First-principles data

Ge(110) with one H on each top Ge atom, etch step Cl2(g) → Cl (on a further Ge) + Cl (on the site's own Ge and its neighbour Ge), with the surface's Ge-Ge and Ge-Ge parted (the first reaction of Cl2 near the Ge-Ge back bond of (*Ge)(*GeH)2GeCl), 1.36 nm² surface cell | rev-vdW-DF2//r2SCAN+rVV10 (remark: not checked against measurements) | E_ads of the reactant prior to reaction (more negative = stronger binding): -0.28 eV | reaction energy relative to the separated reactants: -0.82 eV
amorphous SiO2 with 4.1 F/nm², etch step (*O)SiF3 + CF3(g) → *O• + SiF3(CF3)(g) (CF3• breaking the last Si-O back bond, from the Si side; once the site has reacted with 2 HF), 1.45 nm² cell, Si site starting with 1.56, 1.57 and 1.57 Å bonds to F and one 1.60 Å bond to O | HSE06-D3(BJ)//r2SCAN+rVV10 with a ωB97M-V cluster correction (remark: not checked against measurements; one patch of a glass that a learned potential made; one site of one small amorphous model; the surface is metastable, as it has a lower form) | E_ads of the reactant prior to reaction (more negative = stronger binding): -0.14 eV
hydroxylated α-Al2O3(0001), with 15.3 bridging OH per nm², reaction O-H* + As(NMe2)3 → O-As(NMe2)2* + HNMe2 (first ligand exchange), 1.37 nm² cell | rev-vdW-DF2//r2SCAN+rVV10 (remark: not checked against measurements) | E(pre-reaction complex) − E(surface) − E(gas-phase reactant): -0.65 eV | energy of reaction ΔE_r (reactants and products both separated): -0.37 eV | reaction energy from separated reactants to separated products at the most favorable site found: -0.52 eV | ΔE (separated reactants → adsorbed products, before desorption): 0.37 eV
bare anatase TiO2(001), etch step CHF3(g) → CF2 (near the surface, with no covalent bond to it) + F (on 1 Ti) + H (on 1 O), with the surface's Ti-O parted (CHF3 breaking its C-F bond), 1.28 nm² cell | r2SCAN+rVV10 (remark: not checked against measurements; the surface is metastable, as it has a lower form) | E_ads of the reactant prior to reaction (more negative = stronger binding): -0.59 eV | reaction energy relative to the separated reactants: -0.10 eV
bare InP(110), etch step XeF2(g) → 2 F (each on 1 In) + Xe (near the surface, with no covalent bond to it) (XeF2 breaking its Xe-F bond), 1.47 nm² cell | RPBE//r2SCAN+rVV10 (remark: not checked against measurements) | E_ads of the reactant prior to reaction (more negative = stronger binding): -0.15 eV | reaction energy relative to the separated reactants: -2.95 eV
hydroxylated rutile SnO2(110) (4.7 terminal OH nm⁻², 4.7 bridging OH nm⁻²), reaction O-H* + SnMe4 → O-SnMe3* + CH4 (first ligand exchange), 1.29 nm² surface cell | r2SCAN+rVV10 (remark: not checked against measurements; sensitive to the slab's thickness) | adsorption energy before reaction, E(adsorbed) − E(separated): -0.48 eV | E_rxn (separated products vs. separated reactants): -1.11 eV | reaction energy ΔE, separated reactants → adsorbed products (before desorption): -1.30 eV | energy needed to release the adsorbed product into the gas phase: 0.19 eV
hydroxylated monoclinic HfO2(-111), with 2.3 terminal OH and 2.3 bridging OH per nm², reaction O-Co(C5H5)* + H2O → O-Co(OH)* + CpH (co-reactant's ligand exchange; following O-H* + CoCp2 → O-Co(C5H5)* + CpH; the grafted Co is bonded to two O of the surface), 1.31 nm² cell | rev-vdW-DF2//r2SCAN+rVV10 (remark: not checked against measurements) | adsorption energy before reaction, E(adsorbed) − E(separated): -1.18 eV | E_rxn (separated products vs. separated reactants): 0.97 eV | reaction energy ΔE, separated reactants → adsorbed products (before desorption): -0.68 eV | energy needed to release the adsorbed product into the gas phase: 1.66 eV
W(110), with half a layer of O in threefold hollows (2×1), reaction WF6 → WF5* + F* (dissociative adsorption), 1.13 nm² cell | rev-vdW-DF2//r2SCAN+rVV10 (remark: not checked against measurements) | adsorption energy before reaction, E(adsorbed) − E(separated): -0.34 eV | reaction energy at the most stable site found, from separated reactants to product: -0.72 eV
Si0.5Ge0.5(100)-(2×1), with one H on each dimer atom, etch step (*Ge)(*Si)(*SiH)GeH + HF(g) → (*Ge)(*SiH)GeHF + *SiH (HF breaking the Ge-Si back bond), at the Ge that starts bonded to H at 1.54, Si at 2.40, Si at 2.46 and Ge at 2.44 Å, whose 2.40 Å bond breaks, 1.22 nm² cell | HSE06-D3(BJ)//r2SCAN+rVV10 (remark: not checked against measurements; one random arrangement of the alloy) | E_ads = E(surface + reactant) − E(surface) − E(reactant): -0.19 eV | product energy relative to the separated reactants: 0.41 eV
GaAs(110) clean surface, reaction AsH2C(CH3)3(g) → AsHC(CH3)3* + H* (dissociative adsorption; AsHC(CH3)3 goes to the Ga atom and H to the As atom) at two bonded surface atoms (bare Ga and bare As), 1.35 nm² surface cell | rev-vdW-DF2//r2SCAN+rVV10 (remark: not checked against measurements) | adsorption energy before reaction, E(adsorbed) − E(separated): -0.81 eV | reaction energy from separated reactants to product: -0.66 eV
H-terminated Si(110) (one H per surface Si atom), etch step H2O2(g) → H2O (near the surface, with no covalent bond to it) + O (on the site's own Si and its neighbour H), with the surface's Si-H parted (the first reaction of H2O2 near the Si-Si back bond of (*Si)(*SiH)2SiH), 1.25 nm² surface cell | RPBE//r2SCAN+rVV10 (remark: not checked against measurements) | E_ads = E(surface + reactant) − E(surface) − E(reactant): 0.08 eV | product energy relative to the separated reactants: -3.82 eV
β-Si3N4(0001) surface with 6.0 NH2 groups and 6.0 NH groups per nm², etch step (*N)2SnF2 + HF(g) → (*N)SnF3···*NH (HF adding across the Sn-N back bond; once the site has reacted with 1 HF; Sn in place of the reacting Si atom; the site also has a dative bond to *NH2), 1.50 nm² surface cell | rev-vdW-DF2//r2SCAN+rVV10 (remark: not checked against measurements) | E_ads = E(surface + reactant) − E(surface) − E(reactant): -0.81 eV | product energy relative to the separated reactants: -0.73 eV